Calculated properties

| Crystal | Symmetry | Method | Remark | Result |
|---|---|---|---|---|
| Fe2NiGa | I4/mmm | DFT-r2SCAN | - | λ at the reflectance dip 390 nm; reflectance at the local minimum of the reflection spectrum 44 % |
| orthorhombic Ca3 Ga9 Ru2 | Immm | DFT-r2SCAN | metallic, and in good metals electrons carry most of the heat | Pugh ratio (K/G) 1.64; longitudinal sound velocity 4.92 km s⁻¹; shear wave velocity 2.85 km s⁻¹; mean acoustic wave velocity 3.16 km s⁻¹; θ_Debye 359 K; κ_min 0.86 W/mK |
| monoclinic Ca1 F8 Sb2 | C2/m | r²SCAN+rVV10 | - | ∂E_g/∂p -30.6 meV/GPa; calculated band-gap deformation potential dE_g/d ln V 0.98 eV; calculated derivative of the smallest direct gap with respect to ln V 2.42 eV; bulk modulus (K) 32.1 GPa |
| Ba2Pt6GaAl | R-3m | DFT-r2SCAN | - | bandgap calculated with spin–orbit coupling (SOC) 0.00 eV |
| triclinic B4 O11 Sc2 Sr2 | P-1 | DFT-r2SCAN | - | electron effective mass m* 12.00 m_e |
| Co4Ni3Pd | C2/m | DFT-r2SCAN | - | single-crystal elastic constant C44 81.1 GPa; single-crystal elastic constant C55 68.2 GPa; single-crystal elastic constant C66 75.6 GPa; single-crystal elastic constant C15 9.7 GPa; single-crystal elastic constant C25 -45.3 GPa; single-crystal elastic constant C35 35.3 GPa |
| Mg4FeRh5 | P4/mmm | DFT-r2SCAN | - | magnetization 0.37 T; spin polarization at the Fermi level 3 % |
| hexagonal Ag2 As1 P1 Sr2 | P-6m2 | DFT-r2SCAN | - | single-crystal elastic constant C11 136 GPa; single-crystal elastic constant C12 48.5 GPa; single-crystal elastic constant C13 26.7 GPa; single-crystal elastic constant C33 77.1 GPa; single-crystal elastic constant C44 31.4 GPa |